First-principles data

non-crystalline In-Ga oxide of metal composition In:Ga = 1:5, O atom (bonded to 1 In and 2 Ga; 3.32 Å from the defect) at an O vacancy (charge 0; the missing O was bonded to 2 In and 2 Ga; nearest metals Ga at 1.0 Å, Ga at 2.2 Å, In at 2.2 Å, In at 2.8 Å and Ga at 3.2 Å) / DFT-r2SCAN (remark: such values missed their lab check; a learned potential made the glass; the sign means little, as η is near 1) / NQCC C_Q for ¹⁷O: -3.73 MHz / quadrupole asymmetry parameter η: 0.96
non-crystalline Ga-Zn oxide of metal composition Ga:Zn = 1:5, O atom (bonded to 4 Zn; 2.51 Å from the defect) at an O vacancy with one H 2.8 Å away (charge -1; as H on metal; the missing O was bonded to 1 Ga and 2 Zn; the metals nearest to the vacant site are Zn at 1.5 Å, Ga at 1.6 Å, Zn at 1.9 Å, Zn at 3.2 Å and Zn at 3.5 Å) / HSE06 on r2SCAN geometries (remark: such values missed their lab check; a learned potential made the glass; metals trap two of the electrons, and in HSE06 such forms are almost never as stable as charge +1) / NQCC C_Q for ¹⁷O: 4.44 MHz